{"formula": "NaGaSSe", "case": "sheet", "xc": "PBE+SOC", "remark": "doubtful", "work function [eV]": 7.33}
{"formula": "VCoS2Br2", "case": "atomically thin sheet", "xc": "DFT (PBE)", "remark": "doubtful", "work function [eV]": 4.97}
{"formula": "carbon (C)", "case": "atomically thin sheet, ε_biax = +1.2% in plane", "xc": "TPSS", "work function [eV]": 4.24}
{"formula": "MoNbS4", "case": "atomically thin sheet, uniaxial strain of +3% in the sheet plane, transverse to the shortest primitive vector, no Poisson relaxation", "xc": "r2SCAN meta-GGA", "work function [eV]": 6.19}
{"formula": "TaFeSe4", "case": "atomically thin sheet", "xc": "DFT (PBEsol)", "work function [eV]": 4.79}
{"formula": "MoTaSe3S", "case": "atomically thin sheet", "xc": "DFT (PBEsol)", "remark": "doubtful", "work function [eV]": 5.56}
{"formula": "GeSSe", "case": "atomically thin sheet", "xc": "DFT (PBEsol)", "remark": "doubtful", "work function [eV]": 5.55}
{"formula": "tantalum iridium tetratelluride (TaIrTe4)", "case": "atomically thin sheet", "xc": "DFT (PBE)", "work function [eV]": 4.46}
{"formula": "ReMoS4", "case": "atomically thin sheet, ε_biax = +1.6% in plane", "xc": "DFT (PBE)", "work function [eV]": 4.40}
{"formula": "HfSTe", "case": "atomically thin sheet", "xc": "DFT (PBEsol)", "remark": "doubtful", "work function [eV]": 4.79}
{"formula": "moly disulfide (MoS2)", "case": "atomically thin sheet, ε_biax = +2% in plane", "xc": "DFT (PBEsol)", "work function [eV]": 5.82}
{"formula": "VTiTe4", "case": "atomically thin sheet", "xc": "DFT (PBEsol)", "work function [eV]": 4.78}
{"formula": "In2SnTe4", "case": "atomically thin sheet", "xc": "DFT (PBEsol)", "work function [eV]": 5.06}
{"formula": "SnHfTe4", "case": "atomically thin sheet", "xc": "DFT-LDA", "work function [eV]": 5.53}
{"formula": "TaTiS2Te2", "case": "atomically thin sheet, ε_biax = +1% in plane", "xc": "DFT (PBE)", "work function [eV]": 4.61}
{"formula": "ordered ReS0.5Se1.5", "case": "atomically thin sheet", "xc": "DFT (PBE)", "remark": "doubtful", "work function [eV]": 4.12}
{"formula": "elemental antimony (Sb)", "case": "atomically thin sheet", "xc": "DFT-LDA", "remark": "doubtful", "work function [eV]": 4.03}
{"formula": "Mo2NbTaSe8", "case": "atomically thin sheet, uniaxial strain of +1.5% in the sheet plane, transverse to the shortest primitive vector, no Poisson relaxation", "xc": "DFT-LDA", "work function [eV]": 5.74}
{"formula": "SnPbNF", "case": "atomically thin sheet, ε_biax = -2.4% in plane", "xc": "WC", "remark": "doubtful: it relaxed to a cell whose proportions differ from the given one's by over 8%", "work function [eV]": 4.95}
{"formula": "Ga2SeTe2", "case": "atomically thin sheet", "xc": "DFT (PBE)", "remark": "doubtful", "work function [eV]": 5.37}
{"formula": "TaHfSe4", "case": "atomically thin sheet, -1% in-plane uniaxial strain perpendicular to the shortest lattice vector", "xc": "DFT (PBEsol)", "work function [eV]": 4.91}
{"formula": "ReWTe4", "case": "atomically thin sheet", "xc": "r2SCAN meta-GGA", "work function [eV]": 4.48}
{"formula": "NbWS2Se2", "case": "sheet", "xc": "revPBE", "remark": "doubtful", "work function [eV]": 5.33}
{"formula": "TiSSe", "case": "atomically thin sheet, +3% in-plane uniaxial strain perpendicular to the shortest lattice vector", "xc": "RPBE", "work function [eV]": 5.34}